Q: What does r2SCAN+rVV10 give for Rb2CoPt2S4 [C2/m]?
A: The mean atomic volume is 23.8 Å3/atom.

Task: estimate the r2SCAN result for Hf6Rh7Al16 [Fm-3m].
Answer: mean atomic volume 15.7 Å3/atom